First-principles data

HISS predicts that a Si vacancy near the interface between SiO2 and relaxed Si0.5Ge0.5(001) (0.8 Å into the Si0.5Ge0.5 from interface 2, at a site bonded to 1 Ge + 2 O + 1 Si) (remark: one site in one model; includes a wider rearrangement of the stack; the same calculation in HSE06 missed its lab check) has a thermodynamic charge transition level ε(+1/0) referenced to the Si0.5Ge0.5 valence band maximum of 0.05 eV.